1. CHOH adsorbate on Ru(10-15): r2SCAN+rVV10//rev-vdW-DF2 (remark: the same calculation in rev-vdW-DF2 missed its lab check) ΔE_f (vs. CH4(g), H2O(g), H2(g)) 0.91 eV
2. Cl_O in low-density a-InGaZnO4 (5.24 g/cm³), O site originally coordinated by two Ga (1.81, 1.86 Å) and one Zn (2.00 Å), Fermi level at the CBM, referenced to ½Cl2 and ½O2: HISS (remark: a learned potential made the glass; not checked against measurements; one site in one model; the ion has left its site, so it's more like an interstitial near a neutral vacancy) charged-state formation energy (q = -1) 2.66 eV
3. MoCl adsorbed on Mo(110) precovered with 10.7 O per nm², 1.12 nm² cell: RPBE//rev-vdW-DF2 (remark: the same calculation in rev-vdW-DF2 missed its lab check on clean surfaces; the layer rearranges into a higher form than its reference, and a lower one may exist; the layer has a lower arrangement that the search missed) E_form (ref. Mo(s), HCl(g), H2(g)) 0.42 eV, ΔE_ads relative to the clean surface (positive = weaker adsorption) 0.87 eV